Simulation summary

With r2SCAN+rVV10, we obtain for tetragonal Cl<sub>3</sub>NbO in P-42<sub>1</sub>m, tetragonal a formation energy from the elements of -2.0 eV/atom. In the lab, Cl3NbO (P42/mnm) shows a formation enthalpy of -879.5 kJ/mol, or -1.823 eV/atom (298 K). Calculations on monoclinic C<sub>3</sub>Mo<sub>2</sub>ScZr in Cm, monoclinic with DFT (r2SCAN) yield a formation energy from the elements of -0.5 eV/atom. Calculations on orthorhombic Se<sub>3</sub>Sn<sub>2</sub>Sr in Immm, orthorhombic with r2SCAN+rVV10 yield a formation energy from the elements of -1.1 eV/atom. Calculations on LiAgTcF6 in P-31c with DFT (r2SCAN) yield a formation energy from the elements of -2.4 eV/atom. With DFT (r2SCAN), we obtain for orthorhombic Ag<sub>3</sub>Al<sub>2</sub>Zn in Imma, orthorhombic a formation energy from the elements of 0.0 eV/atom. With DFT (r2SCAN), we obtain for monoclinic Na<sub>2</sub>O<sub>6</sub>Rb<sub>3</sub>Re in C2/m, monoclinic a formation energy from the elements of -1.8 eV/atom. With DFT (r2SCAN), we obtain for tetragonal CrPd<sub>2</sub>Rh<sub>5</sub> in I4/mmm, tetragonal a formation energy from the elements of -0.1 eV/atom. With DFT (r2SCAN), we obtain for tetragonal CaO<sub>4</sub>S in I4<sub>1</sub>/a, tetragonal a formation energy from the elements of -2.3 eV/atom. Experimentally, CaO4S (α) has a formation enthalpy of -1425.2 kJ/mol (298 K). With r2SCAN+U+rVV10, we obtain for triclinic Cl<sub>8</sub>Hg<sub>2</sub>MnTl in P-1, triclinic a formation energy from the elements of -1.0 eV/atom. With DFT (r2SCAN), we obtain for orthorhombic CuGa<sub>4</sub>La in Cmcm, orthorhombic a formation energy from the elements of -0.4 eV/atom. With r2SCAN+U, we obtain for trigonal F<sub>6</sub>NiRbRh in P312, trigonal a formation energy from the elements of -2.3 eV/atom. Calculations on tetragonal Ac<sub>3</sub>AmCu<sub>2</sub>O<sub>8</sub> in P4mm, tetragonal with DFT (r2SCAN) yield a formation energy from the elements of -2.7 eV/atom. Calculations on triclinic Ca<sub>20</sub>Ge<sub>9</sub>O<sub>44</sub>Si<sub>3</sub> in P1, triclinic with DFT (r2SCAN) yield a formation energy from the elements of -2.9 eV/atom. With DFT (r2SCAN), we obtain for orthorhombic Co<sub>2</sub>Pt<sub>3</sub>V<sub>3</sub> in Pmmm, orthorhombic a formation energy from the elements of -0.4 eV/atom. Calculations on orthorhombic Ru<sub>2</sub>Sc<sub>3</sub>Si<sub>3</sub> in Cmcm, orthorhombic with DFT (r2SCAN) yield a formation energy from the elements of -0.9 eV/atom. With DFT (r2SCAN), we obtain for tetragonal AsGeLaRu<sub>2</sub> in I4mm, tetragonal a formation energy from the elements of -0.8 eV/atom. Calculations on Ti4Ru7Sb6 in Im-3m with DFT (r2SCAN) yield a formation energy from the elements of -0.3 eV/atom. Calculations on trigonal BiO<sub>6</sub>RuSb in P-31c, trigonal with DFT (r2SCAN) yield a formation energy from the elements of -1.3 eV/atom. Calculations on orthorhombic KNaS<sub>3</sub> in Cmc2<sub>1</sub>, orthorhombic with r2SCAN+rVV10 yield a formation energy from the elements of -0.9 eV/atom. With r2SCAN+rVV10, we obtain for monoclinic C<sub>11</sub>H<sub>16</sub>N<sub>4</sub>O<sub>5</sub> in P2<sub>1</sub>, monoclinic a formation energy from the elements of -0.4 eV/atom. Calculations on K2BaPa2O7 in I4/mmm with DFT (r2SCAN) yield a formation energy from the elements of -3.3 eV/atom. With DFT (r2SCAN), we obtain for orthorhombic CaRh in Cmcm, orthorhombic a formation energy from the elements of -0.3 eV/atom. Calculations on Ca3Th2PuAs6 in C2/m with r2SCAN+rVV10 yield a formation energy from the elements of -1.5 eV/atom. Calculations on Fe3Ni2 in Pmna with DFT (r2SCAN) yield a formation energy from the elements of 0.0 eV/atom. With r2SCAN+rVV10, we obtain for BaGeSe3 in C2/m a formation energy from the elements of -1.2 eV/atom. With DFT (r2SCAN), we obtain for VWFe4 in P-3m1 a formation energy from the elements of 0.1 eV/atom. With DFT (r2SCAN), we obtain for Ni2TeSe in Amm2 a formation energy from the elements of -0.2 eV/atom. Calculations on monoclinic C<sub>7</sub>H<sub>7</sub>ClN<sub>2</sub>O<sub>3</sub> in C2/c, monoclinic with r2SCAN+rVV10 yield a formation energy from the elements of -0.3 eV/atom. With DFT (r2SCAN), we obtain for cubic IrMg<sub>2</sub>Rh in Fm-3m, cubic a formation energy from the elements of -0.4 eV/atom. With DFT (r2SCAN), we obtain for Fe3Pd2 in P4/mmm a formation energy from the elements of -0.1 eV/atom. With DFT (r2SCAN), we obtain for orthorhombic InPt<sub>4</sub>Sc<sub>2</sub>Si in Amm2, orthorhombic a formation energy from the elements of -1.0 eV/atom. Calculations on orthorhombic B<sub>2</sub>Fe<sub>4</sub>Nb in Cmmm, orthorhombic with DFT (r2SCAN) yield a formation energy from the elements of -0.3 eV/atom.